First-principles data

Calculations on Hf on Al's site next to a vacancy of O in alpha-Al2O3 [R-3c] (charge -1, spin 1, about C1 symmetry, nucleus: Al with 5 O at 1.83 to 2.07 Å, 2.65 Å from the atom with the most spin, mean of 2 alike) with PBEsol on HSE06 geometries (remark: the ground state is unsure; the isotropic part lacks core polarization) yield a ²⁷Al isotropic hyperfine coupling constant of 158 MHz and a ²⁷Al anisotropic hyperfine constant b (A∥ = a + 2b) of 7.91 MHz.
With r2SCAN on HSE06 geometries, we obtain for Ca_Al-B_Al in 2H-AlN (charge +1, spin 1, about C1 symmetry, nucleus: Al with 4 N at 1.84 to 1.92 Å, 1.88 Å from the atom with the most spin) (remark: the isotropic part lacks core polarization) a ²⁷Al isotropic hyperfine coupling constant of -26.0 MHz and a ²⁷Al anisotropic hyperfine constant b (A∥ = a + 2b) of 0.82 MHz.